Calculated properties

When an O atom (bonded to 1 Ga and 2 Zn; to 2 Ga and 1 Zn without the defect; 3.71 Å from the defect) at interstitial H (charge -1; as a hydroxyl; nearest metals Zn at 2.3 Å, Zn at 2.4 Å, Zn at 2.4 Å, Zn at 2.7 Å and Ga at 2.9 Å) in amorphous Ga-Zn oxide (Ga:Zn = 1:2) is calculated with DFT (r2SCAN) (remark: such values missed their lab check; a learned potential made the glass; it may ionize in a larger cell; metals trap two of the electrons, and in HSE06 such forms are almost never as stable as charge +1; includes a lasting rearrangement of the glass), the nuclear quadrupole coupling constant C_Q of ¹⁷O is 4.67 MHz and the quadrupole asymmetry parameter η is 0.64. We ran LAK on r2SCAN geometries on an O atom (bonded to 3 In at 2.11 to 2.15 Å) in amorphous indium zinc oxide with an atomic In:Zn ratio of 5:1 (no defects, quench #3) (remark: such values missed their lab check; a learned potential made the glass) and found that its nuclear quadrupole coupling constant C_Q of ¹⁷O is 4.56 MHz. When an O atom (bonded to 2 Ga and 1 Zn; 3.33 Å from the defect) at an O vacancy with one H 2.3 Å away (charge +1; as H on metal; the missing O was bonded to 1 In, 1 Ga and 1 Zn; the metals nearest to the vacant site are In at 2.1 Å, Zn at 2.4 Å, Ga at 3.3 Å, In at 3.5 Å and Zn at 3.7 Å) in InGaZnO$_4$ (amorphous, low density, 5.24 g/cm³) is calculated with LAK on r2SCAN geometries (remark: such values missed their lab check; a learned potential made the glass; includes a lasting rearrangement of the glass), the nuclear quadrupole coupling constant C_Q of ¹⁷O is 4.77 MHz. When an O atom (bonded to 1 In and 3 Zn; 3.92 Å from the defect) at an O vacancy holding two H (charge +2; as one H on metal and a hydroxyl; the missing O was bonded to 4 Zn; nearest metals Zn at 1.9 Å, Zn at 1.9 Å, Zn at 2.0 Å, Zn at 2.0 Å and Ga at 3.6 Å) in amorphous In-Ga-Zn oxide (In:Ga:Zn = 5:1:6) is calculated with LAK on r2SCAN geometries (remark: such values missed their lab check; a learned potential made the glass), the nuclear quadrupole coupling constant C_Q of ¹⁷O is -2.05 MHz. When an O atom (bonded to 1 Ga and 2 Zn; 2.93 Å from the defect) at an O vacancy with one H 2.2 Å away (charge -1; as H on metal; the missing O was bonded to 1 Ga and 2 Zn; the metals nearest to the vacant site are In at 1.6 Å, In at 1.8 Å, Ga at 2.5 Å, Zn at 2.6 Å and Zn at 3.2 Å) in amorphous In-Ga-Zn oxide (In:Ga:Zn = 2:1:3) is calculated with HSE06 on r2SCAN geometries (remark: such values missed their lab check; a learned potential made the glass; the structure isn't a minimum in HSE06; metals trap two of the electrons, and in HSE06 such forms are almost never as stable as charge +1; includes a lasting rearrangement of the glass), the nuclear quadrupole coupling constant C_Q of ¹⁷O is 4.17 MHz. We ran r2SCAN with semicore states on an O atom (bonded to 4 Zn at 1.90 to 1.98 Å) in amorphous Ga-Zn oxide (Ga:Zn = 1:5) (defect-free, quenched sample 4) (remark: such values missed their lab check; a learned potential made the glass) and found that its nuclear quadrupole coupling constant C_Q of ¹⁷O is -1.71 MHz. When an O atom (neighbours Zn at 1.91 Å (which has 4 O), In at 2.12 Å (5 O), In at 2.13 Å (6 O), In at 2.52 Å (4 O); 3.52 Å from the defect) at an O vacancy holding one H (charge -1; as H on metal; the missing O was bonded to 3 In; nearest metals In at 2.1 Å, In at 2.2 Å, In at 2.3 Å, Zn at 3.1 Å and Zn at 3.2 Å) in amorphous indium zinc oxide with an atomic In:Zn ratio of 1:1 is calculated with LAK on r2SCAN geometries (remark: such values missed their lab check; a learned potential made the glass; it may ionize in a larger cell; metals trap two of the electrons, and in HSE06 such forms are almost never as stable as charge +1), the nuclear quadrupole coupling constant C_Q of ¹⁷O is -2.62 MHz and the quadrupole asymmetry parameter η is 0.63. When an O atom (bonded to 2 In and 1 Ga; 2.94 Å from the defect) at an O vacancy holding one H (charge -1; as H on metal; the missing O was bonded to 2 In and 1 Ga; nearest metals Ga at 1.6 Å, In at 2.4 Å, In at 2.5 Å, Ga at 3.2 Å and Ga at 3.4 Å) in amorphous indium gallium oxide with an atomic In:Ga ratio of 1:2 is calculated with HSE06 on r2SCAN geometries (remark: such values missed their lab check; a learned potential made the glass; metals trap two of the electrons, and in HSE06 such forms are almost never as stable as charge +1; includes a lasting rearrangement of the glass), the nuclear quadrupole coupling constant C_Q of ¹⁷O is 5.37 MHz. We ran DFT (r2SCAN) on an O atom (bonded to 2 In and 1 Ga; 2.80 Å from the defect) at an O vacancy holding two H (charge +2; as one H on metal and a hydroxyl; the missing O was bonded to 2 In and 2 Ga; nearest metals Ga at 1.8 Å, In at 2.4 Å, Ga at 2.4 Å, In at 2.4 Å and Ga at 3.4 Å) in amorphous indium gallium oxide with an atomic In:Ga ratio of 3:1 (remark: such values missed their lab check; a learned potential made the glass) and found that its nuclear quadrupole coupling constant C_Q of ¹⁷O is 4.83 MHz and its quadrupole asymmetry parameter η is 0.15. When an O atom (neighbours In at 2.08 Å (which has 3 O), In at 2.12 Å (5 O), In at 2.26 Å (5 O), In at 2.52 Å (6 O); 2.87 Å from the defect) at an O vacancy (charge 0; the missing O was bonded to 4 In; nearest metals In at 1.4 Å, In at 2.1 Å, In at 2.2 Å, In at 2.5 Å and In at 3.8 Å) in non-crystalline In–Ga–Zn oxide with [In]:[Ga]:[Zn] = 10:1:1 is calculated with LAK on r2SCAN geometries (remark: such values missed their lab check; a learned potential made the glass; it may ionize in a larger cell; the sign means little, as η is near 1), the nuclear quadrupole coupling constant C_Q of ¹⁷O is 2.49 MHz and the quadrupole asymmetry parameter η is 0.96. When an O atom (bonded to 2 Ga and 1 Zn; 3.64 Å from the defect) (the higher in coupling of 2 such) at interstitial H (charge -1; as H on metal; nearest metals Zn at 1.6 Å, Ga at 1.9 Å, Ga at 2.9 Å, Ga at 2.9 Å and Ga at 3.0 Å) in amorphous gallium zinc oxide with an atomic Ga:Zn ratio of 2:1 is calculated with HSE06 on r2SCAN geometries (remark: such values missed their lab check; a learned potential made the glass; usually not the lowest form at this charge), the nuclear quadrupole coupling constant C_Q of ¹⁷O is 4.96 MHz. We ran DFT (r2SCAN) on an O atom (bonded to 3 Ga; 2.83 Å from the defect) at interstitial H (charge +1; as a hydroxyl; nearest metals Ga at 2.4 Å, Ga at 2.4 Å, Ga at 2.8 Å, Zn at 2.9 Å and Ga at 3.0 Å) in amorphous Ga-Zn oxide (Ga:Zn = 5:1) (remark: such values missed their lab check; a learned potential made the glass) and found that its nuclear quadrupole coupling constant C_Q of ¹⁷O is 5.81 MHz and its quadrupole asymmetry parameter η is 0.44. We ran r2SCAN with semicore states on an O atom (bonded to 3 In and 1 Ga at 1.98 to 2.32 Å) in amorphous indium gallium oxide with an atomic In:Ga ratio of 2:1 (no defects, quench #8) (remark: such values missed their lab check; a learned potential made the glass) and found that its nuclear quadrupole coupling constant C_Q of ¹⁷O is 3.02 MHz. When an O atom (bonded to 1 In and 3 Zn; 2.97 Å from the defect) at interstitial H (charge -1; as H on metal; nearest metals Zn at 1.7 Å, In at 1.9 Å, In at 2.7 Å, In at 3.1 Å and In at 3.2 Å) in amorphous indium zinc oxide with an atomic In:Zn ratio of 2:1 is calculated with HSE06 on r2SCAN geometries (remark: such values missed their lab check; a learned potential made the glass; usually not the lowest form at this charge; the sign means little, as η is near 1), the nuclear quadrupole coupling constant C_Q of ¹⁷O is -2.68 MHz. When an O atom (bonded to 2 In and 1 Ga; 2.80 Å from the defect) at an O vacancy (charge +2; the missing O was bonded to 3 In; nearest metals In at 2.7 Å, In at 2.7 Å, Ga at 2.8 Å, In at 2.9 Å and In at 3.2 Å) in amorphous indium gallium oxide with an atomic In:Ga ratio of 1:1 is calculated with HSE06 on r2SCAN geometries (remark: such values missed their lab check; a learned potential made the glass), the nuclear quadrupole coupling constant C_Q of ¹⁷O is 4.90 MHz. We ran DFT (r2SCAN) on an O atom (bonded to 3 Ga; 3.74 Å from the defect) at an O vacancy (charge 0; the missing O was bonded to 3 Ga; nearest metals Ga at 1.6 Å, Ga at 1.8 Å, Ga at 2.1 Å, Ga at 3.1 Å and Ga at 3.3 Å) in Ga$_2$O$_3$ in the amorphous phase (remark: such values missed their lab check; a learned potential made the glass) and found that its nuclear quadrupole coupling constant C_Q of ¹⁷O is 5.86 MHz and its quadrupole asymmetry parameter η is 0.69.